We ran PBEsol on K2Li2HfTe4 (C222) and found that its lowest optical phonon at the zone centre (negative if imaginary) is 30.95 cm⁻¹, its mean electronic relative permittivity is 5.091 and its long-wavelength refractive index (mean over directions) is 2.256. We ran HSE06 on GaPdRuZr (F-43m) and found that its lowest optical phonon at the zone centre (negative if imaginary) is 141.6 cm⁻¹.